First-principles data

r2SCAN run on wurtzite AlAs(11-20), 10.0 Å thick (remark: doubtful: it includes the strain energy of another functional's geometry) finished: E_surf = 0.79 J/m2
PBEsol run on trigonal As1 Ga1 In2 Sb2(11-20) (space group P3m1, no. 156), 8.8 Å thick finished: E_surf = 0.46 J/m2